| Formula | Symmetry | Functional | Density of states within about 0.2 eV of the Fermi level [states/eV per atom] | Mean Fermi velocity [10⁵ m/s] |
|---|---|---|---|---|
| ScPd2Ga | P4/mmm | HSE06 | 0.376 | 6.665 |